crystal  case  theory  remark  isotropic ¹¹⁹Sn hyperfine coupling a [MHz]  axial ¹¹⁹Sn hyperfine coupling b (A∥ = a + 2b) [MHz]
rutile stannic oxide  pair made of a substitutional Zn impurity at the Sn site and H at an interstitial site, charge 0, spin 1/2, about C1 symmetry, nucleus: Sn with 6 O at 2.05 to 2.08 Å, 4.85 Å from the atom with the most spin  HSE06  the isotropic part lacks core polarization  12.3  -1.06
monoclinic hafnia  pair made of a substitutional S impurity at the O site and a substitutional Sn impurity at the Hf site, charge -1, spin 1/2, on the O site with 3 Hf at a mean 2.08 Å, about C1 symmetry, nucleus: Sn with 4 O at 2.04 to 2.27 Å and 1 S at 2.38 Å, part of the defect and with the most spin  r²SCAN on HSE06 geometries  this charge is never the stable one; the isotropic part lacks core polarization  -22283  -66.8